Simulation summary

a-SiO₂ (4.1 OH/nm²), bis(cyclopentadienyl)ruthenium adsorbed on a full inhibitor layer of acetic acid (bound by AcOH + OH* → C2H3O2* + H2O; 3.4 per nm²), slab cell with a surface area of 1.45 nm² by rev-vdW-DF2//r2SCAN+rVV10 (remark: not checked against measurements; one patch of a glass that a learned potential made; the slab has a lower form) -> energy of molecular adsorption, with negative values meaning bound -0.59 eV
amorphous Si₃N₄ film surface with NH₂ and NH site densities of 4.3 and 4.3 nm⁻², respectively, RuO4 adsorbed on a full inhibitor layer of butylamine (bound by BuNH2 → C4H11N*; 1.7 per nm²), slab cell with a surface area of 1.16 nm² by rev-vdW-DF2//r2SCAN+rVV10 (remark: not checked against measurements; one patch of a glass that a learned potential made; the adsorbed precursor is ionized, so this holds only at about one per cell; the slab has a lower form) -> energy of molecular adsorption, with negative values meaning bound -1.10 eV